Compound	Symmetry	Case	Method	Remark	Result
ScGe2 (scandium digermanide)	Cmcm	-	PBEsol + Boltzmann transport	the same calculation in r2SCAN missed its lab check	ρa(673 K), phonon-limited 40.6 uOhm cm; b-axis phonon-limited resistivity at 673 K 54.8 uOhm cm; ρph along the c axis at 673 K 27.7 uOhm cm; directionally averaged electron-phonon resistivity at 673 K 38.0 uOhm cm
α-AlF3, (11-20) surface	-	reaction Al* + pyridine(g) → Al(py)* (py = pyridine) at a top Al atom (originally bonded to 5 F), periodic surface cell, 1.39 nm² in area	HSE06-D3(BJ)//r2SCAN+rVV10	not checked against measurements	energy change on ligand uptake -2.00 eV